Calculated properties

Bi2Ti2O7 (#12), interstitial oxygen (O(i))
functional: r2SCAN with HSE06 band edges
remark: further charges may be stable
luminescence band width at 300 K for capture of an electron by the defect with charge -1: 0.70 eV

EuCuAs (P63/mmc), (0001) surface, ending in half a plane of Eu over CuAs
functional: r²SCAN
isotropic part of the surface stress tensor (positive for tension): -0.1 N/m